{"formula": "GaAl5As6", "sg": "Pmm2", "case": "neutral point defect V_Al (site 2 of 3), 24-atom cell, from the pure elements", "xc": "GGA-PBEsol", "ΔEf [eV]": 3.76}
{"formula": "BiYO2Te", "sg": "I4mm", "case": "neutral point defect V_Bi, 25-atom cell, from the pure elements", "xc": "PET-OMat-S (machine-learned potential)", "ΔEf [eV]": 3.16}
{"formula": "CdZn3S3Se", "sg": "Cm", "case": "neutral point defect V_S (site 3 of 3), under +1.6% of biaxial strain in the (001) plane (on the ordered crystal's own axes), 32-atom cell, from the pure elements", "xc": "GGA-PBE", "ΔEf [eV]": 3.08}
{"formula": "B2 AgCd", "case": "neutral point defect V_Cd, 32-atom cell, Ag-rich", "xc": "r2SCAN+D3(BJ)", "remark": "doubtful: it includes the strain energy of another functional's geometry", "ΔEf [eV]": 1.16}
{"formula": "HfTi3O8", "sg": "C2/m", "case": "neutral point defect V_O (site 3 of 3), 36-atom cell, from the pure elements", "xc": "GGA-PBEsol", "ΔEf [eV]": 4.88}
{"formula": "Si5C2Ge3", "sg": "Cm", "case": "neutral point defect V_C (site 1 of 2), 30-atom cell, from the pure elements", "xc": "GGA-PBEsol", "ΔEf [eV]": 0.78}
{"formula": "Rb4STe", "sg": "R-3m", "case": "neutral point defect V_Rb (4-fold site), 24-atom cell, from the pure elements", "xc": "SCAN", "remark": "doubtful: it includes the strain energy of another functional's geometry", "ΔEf [eV]": 2.93}
{"formula": "ferric antimonate (FeSbO4)", "sg": "F222", "case": "neutral point defect V_O (next to 2 Fe and 1 Sb), 36-atom cell, from the pure elements", "xc": "r²SCAN", "ΔEf [eV]": 3.43}
{"formula": "Mo6SnS8 Chevrel phase", "case": "neutral point defect H_i, 30-atom cell, from the pure elements", "xc": "PET-MAD-S 1.6 (machine-learned potential)", "ΔEf [eV]": 0.44}
{"formula": "InGaO3", "sg": "R32", "case": "neutral point defect Ga_In, 40-atom cell, from the pure elements", "xc": "PW91", "remark": "doubtful: it includes the strain energy of another functional's geometry", "ΔEf [eV]": -1.08}
{"formula": "W2GeSi3", "sg": "P2/m", "case": "neutral point defect Si_Ge, 24-atom cell, from the pure elements", "xc": "SevenNet-0 (machine-learned potential)", "ΔEf [eV]": -0.62}
{"formula": "LaYNb2O8", "sg": "C2", "case": "neutral Y-on-Nb antisite (site 1 of 2), 24-atom cell, from the pure elements", "xc": "GGA-PBE", "remark": "doubtful: it includes the strain energy of another functional's geometry", "ΔEf [eV]": 3.49}